- rearranged amorphous Al2O3 with OH, recoil ejection of H2O from the surface, single trajectory, recoil energy 1.923 eV, whole H2O group kicked along the outward surface normal, 1 O–Al bond to the surface, group's O atom 1.98 Å below the topmost atom, 1.11 nm² cell, 0 K: r2SCAN molecular dynamics (remark: may be off, as the trajectory didn't conserve energy well; a learned potential made the glass) peak restoring force on the H2O group 2.16 eV/Å, upward displacement of the H2O at maximum restoring force 0.55 Å, off-normal angle of the H2O trajectory as it gets clear of the surface 30 degrees, in-plane COM kinetic energy of the outgoing H2O as it escapes the surface 0.04 eV, internal (rotational + vibrational) kinetic energy of the ejected H2O as it comes clear 0.00 eV, total kinetic energy of the slab atoms at the moment the H2O comes clear 0.45 eV